Ru diffusion within the Σ5 symmetric tilt grain boundary with (210) boundary plane and [001] tilt axis in fcc Cu | PBEsol (remark: the same calculation in r2SCAN missed its lab check) | migration barrier of the Ru_Cu–V_Cu complex in the [001] direction 0.68 eV | migration barrier of the Ru_Cu–V_Cu complex in the [1-20] direction 0.86 eV | Ru interstitial(cy) migration barrier along [001] 1.24 eV | Ru interstitial(cy) migration barrier along [1-20] 1.57 eV